We ran PBEsol on r2SCAN+rVV10 geometries on a ferroelectric Pca2_1 Hf0.5Zr0.5O2(111) film sandwiched between Ru(0001) electrodes under short-circuit conditions (6 cation planes thick, ordered alloy, hcp Ru strained to fit the film, abrupt single-domain model, polarization counted from cubic fluorite, with Sn in place of all the outermost cations at its top interface, at the bottom electrode) (remark: the same calculation in r2SCAN+rVV10 missed its lab check; includes any change in the interface's bonding) and found that its change in the electron barrier on polarization switching (pointing away from the electrode minus toward it) is -0.24 eV.